compound; space group; case; functional; remark; result
ordered InGa0.5Al0.5Se3; Cm, No. 8; -; PBE+D3(BJ); doubtful: it includes the strain energy of another functional's geometry; enthalpy of formation -0.55 eV per atom
alpha-quartz SiO2; P3221; +2% uniaxial strain along [11-20], other dimensions held; GGA-PBE; doubtful; harmonic average of the effective mass of holes over crystal directions 3.760 m_e
CsCl-type CuZr; -; -1.5% biaxial strain in the (111) plane; LDA (VWN); -; "density of states N(E) averaged over approximately E_F ± 0.2 eV 1.380 states/eV per atom; avg. Fermi velocity v_F 2.989 10⁵ m/s; maximum local spin moment 0.000 μB"
NaBiTi2O6; I-42m; -; GGA-PBE; -; mean atomic volume 11.7 A^3/atom